Within r2SCAN+rVV10, BiNpTe (I4/mmm, No. 139) is found to have a magnetic moment of 0.00 μB/atom.
Sc(HF2)F2 (C2/m) was studied in DFT (r2SCAN), where its formation energy per atom equals -3.36 eV per atom.
L21 Rh2ZrSn was studied in DFT (PBE), where its formation energy per atom equals -0.74 eV per atom.
KBaCrF6 (F-43m, No. 216) was studied in r2SCAN+U, where its formation energy per atom equals -3.49 eV per atom.